Calculated properties

* amorphous HfO2 with 6.7 OH per nm², reaction C2H5O* + H* → EtOH at a full inhibitor layer of ethanol (bound by EtOH + OH* → C2H5O* + H2O; 5.9 per nm²), 1.19 nm² cell: transition-state theory on ωB97M-V//r2SCAN+rVV10 (remark: r2SCAN+rVV10 missed its lab check on layers' densities and losses; one patch of a glass that a learned potential made) Arrhenius activation energy for the forward reaction (250 °C) 0.55 eV, decadic logarithm of the rate constant for the forward step in s⁻¹ at 250 °C 8.4, log10 of the backward rate constant (s⁻¹) at 250 °C 9.4, Arrhenius activation energy for product desorption into the gas phase at 250 °C 0.85 eV, log10(k_des/s⁻¹) of the gaseous product at 250 °C 9.1
* amorphous SiO2 with 4.1 OH per nm², reaction C8H11O2Si* + H* → C6H6 + C2H6O2Si* at a full inhibitor layer of trimethoxy(phenyl)silane (bound by SiPh(OMe)3 + H* → SiC8H11O2* + CH4O; 2.1 per nm²), 1.45 nm² cell: transition-state theory on ωB97M-V//r2SCAN+rVV10 (remark: r2SCAN+rVV10 missed its lab check on layers' densities and losses; one patch of a glass that a learned potential made; the slab has a lower form) Arrhenius activation energy for the forward reaction (250 °C) 1.81 eV, decadic logarithm of the rate constant for the forward step in s⁻¹ at 250 °C -5.0, log10 of the backward rate constant (s⁻¹) at 250 °C -15.3, Arrhenius activation energy for product desorption into the gas phase at 250 °C 0.40 eV, log10(k_des/s⁻¹) of the gaseous product at 250 °C 11.0
* amorphous InGaZnO4 with 6.9 OH per nm², reaction C4H9S* + H* → BuSH at a full inhibitor layer of butanethiol (bound by BuSH + OH* → C4H9S* + H2O; 5.2 per nm²), 1.16 nm² cell: transition-state theory on optB88-vdW//r2SCAN+rVV10 (remark: r2SCAN+rVV10 missed its lab check on layers' densities and losses; one patch of a glass that a learned potential made; the slab has a lower form) Arrhenius activation energy for the forward reaction (250 °C) 1.02 eV, decadic logarithm of the rate constant for the forward step in s⁻¹ at 250 °C 3.1, log10 of the backward rate constant (s⁻¹) at 250 °C 11.9, Arrhenius activation energy for product desorption into the gas phase at 250 °C 0.93 eV, log10(k_des/s⁻¹) of the gaseous product at 250 °C 8.8
* bare Cu(111) slab, reaction C2H5O* → C2H4O + H* at a full inhibitor layer of ethanol (bound by EtOH → C2H5O* + ½ H2; 4.7 per nm²), 1.48 nm² surface unit cell: transition-state theory on optB88-vdW//r2SCAN+rVV10 (remark: r2SCAN+rVV10 missed its lab check on layers' densities and losses) Arrhenius activation energy for the forward reaction (250 °C) 0.89 eV, decadic logarithm of the rate constant for the forward step in s⁻¹ at 250 °C 5.3, log10 of the backward rate constant (s⁻¹) at 250 °C 8.6, Arrhenius activation energy for product desorption into the gas phase at 250 °C 0.29 eV, log10(k_des/s⁻¹) of the gaseous product at 250 °C 12.9
* OH-terminated amorphous Ta2O5 (4.7 OH nm⁻²), reaction AcOH* → AcOH at a full inhibitor layer of acetic acid (bound by AcOH + OH* → C2H3O2* + H2O; 3.9 per nm²), 1.27 nm² surface unit cell: transition-state theory on r2SCAN+rVV10 (remark: this method missed its lab check on layers' densities and losses; an unconfirmed saddle; one patch of a glass that a learned potential made; the saddle may be that of another motion; the slab has a lower form; with estimated vibrations) Arrhenius activation energy for the forward reaction (250 °C) 1.04 eV, log10 of the forward pre-exponential factor (in s⁻¹) at 250 °C 13.5, decadic logarithm of the rate constant for the forward step in s⁻¹ at 250 °C 3.5, log10 of the backward rate constant (s⁻¹) at 250 °C 4.8
* amorphous Si3N4 with 4.3 NH2 and 4.3 NH per nm², reaction C4H7O2* + H* → C3H8 + CO2* at a full inhibitor layer of butanoic acid (bound by nPrCOOH + NH2* → C4H7O2* + NH3; 4.3 per nm²), 1.16 nm² cell: transition-state theory on ωB97M-V//r2SCAN+rVV10 (remark: r2SCAN+rVV10 missed its lab check on layers' densities and losses; its edge-sharing tetrahedra may be unusually reactive; one patch of a glass that a learned potential made; the slab has a lower form) Arrhenius activation energy for the forward reaction (250 °C) 3.89 eV, decadic logarithm of the rate constant for the forward step in s⁻¹ at 250 °C -24.2, log10 of the backward rate constant (s⁻¹) at 250 °C -22.5
* wurtzite CoO(0001) with 5.7 bridging OH per nm² (a model of native cobalt oxide), reaction C5H7O2* + H* → Hacac at a full inhibitor layer of acetylacetone (enol) (bound by Hacac + OH* → C5H7O2* + H2O; 2.8 per nm²), 1.40 nm² surface unit cell: transition-state theory on r2SCAN+rVV10 (remark: this method missed its lab check on layers' densities and losses) Arrhenius activation energy for the forward reaction (250 °C) 1.91 eV, log10 of the forward pre-exponential factor (in s⁻¹) at 250 °C 12.8, decadic logarithm of the rate constant for the forward step in s⁻¹ at 250 °C -5.6, log10 of the backward rate constant (s⁻¹) at 250 °C 9.6, Arrhenius activation energy for product desorption into the gas phase at 250 °C 1.26 eV, log10 of the attempt frequency for desorption of the volatile product in s⁻¹ at 250 °C 18.3
* bare Ru(0001) slab, reaction C2F3O2* → CF3* + CO2 at a full inhibitor layer of CF3COOH (bound by CF3COOH → C2O2F3* + ½ H2; 6.3 per nm²), 1.57 nm² surface unit cell: transition-state theory on rev-vdW-DF2//r2SCAN+rVV10 (remark: r2SCAN+rVV10 missed its lab check on layers' densities and losses; other bonds change too; with estimated vibrations) Arrhenius activation energy for the forward reaction (250 °C) 1.97 eV, decadic logarithm of the rate constant for the forward step in s⁻¹ at 250 °C -5.8, log10 of the backward rate constant (s⁻¹) at 250 °C 8.3
* hydroxylated monoclinic ZrO2(-111) with 4.5 bridging OH nm⁻², reaction C2H5O* → C2H4 + O* + H* at a full inhibitor layer of ethanol (bound by EtOH + OH* → C2H5O* + H2O; 4.5 per nm²), 1.33 nm² surface unit cell: transition-state theory on optB88-vdW//r2SCAN+rVV10 (remark: r2SCAN+rVV10 missed its lab check on layers' densities and losses) Arrhenius activation energy for the forward reaction (250 °C) 1.67 eV, decadic logarithm of the rate constant for the forward step in s⁻¹ at 250 °C -3.2, log10 of the backward rate constant (s⁻¹) at 250 °C 4.5, Arrhenius activation energy for product desorption into the gas phase at 250 °C 0.29 eV, log10(k_des/s⁻¹) of the gaseous product at 250 °C 12.9
* bare TiN(100), reaction C2H3O2* → CH3* + CO2 at a full inhibitor layer of acetic acid (bound by AcOH → C2H3O2* + ½ H2; 5.6 per nm²), 1.78 nm² cell: transition-state theory on optB88-vdW//r2SCAN+rVV10 (remark: r2SCAN+rVV10 missed its lab check on layers' densities and losses; a higher saddle may lie on the way; with estimated vibrations) Arrhenius activation energy for the forward reaction (250 °C) 2.48 eV, decadic logarithm of the rate constant for the forward step in s⁻¹ at 250 °C -10.6, log10 of the backward rate constant (s⁻¹) at 250 °C 9.4
* OH-terminated amorphous TiO2 (4.1 OH nm⁻²), reaction C5H7O2* + H* → Hacac at a full inhibitor layer of acetylacetone (enol) (bound by Hacac + OH* → C5H7O2* + H2O; 2.0 per nm²), 1.46 nm² surface unit cell: transition-state theory on rev-vdW-DF2//r2SCAN+rVV10 (remark: r2SCAN+rVV10 missed its lab check on layers' densities and losses; a higher saddle may lie on the way; one patch of a glass that a learned potential made) Arrhenius activation energy for the forward reaction (250 °C) 0.29 eV, decadic logarithm of the rate constant for the forward step in s⁻¹ at 250 °C 10.2, log10 of the backward rate constant (s⁻¹) at 250 °C 12.4
* OH-terminated amorphous Al2O3 (7.2 OH nm⁻²), reaction C6H15OSi* + H* → C6H16OSi at a full inhibitor layer of butyl(dimethylamino)dimethylsilane (bound by SiMe2(nBu)(NMe2) + H* → SiC6H15* + C2H7N; 2.7 per nm²), 1.11 nm² surface unit cell: transition-state theory on optB88-vdW//r2SCAN+rVV10 (remark: r2SCAN+rVV10 missed its lab check on layers' densities and losses; one patch of a glass that a learned potential made; the slab has a lower form) Arrhenius activation energy for the forward reaction (250 °C) 0.26 eV, decadic logarithm of the rate constant for the forward step in s⁻¹ at 250 °C 10.4, log10 of the backward rate constant (s⁻¹) at 250 °C 12.1, Arrhenius activation energy for product desorption into the gas phase at 250 °C 1.33 eV, log10(k_des/s⁻¹) of the gaseous product at 250 °C 6.5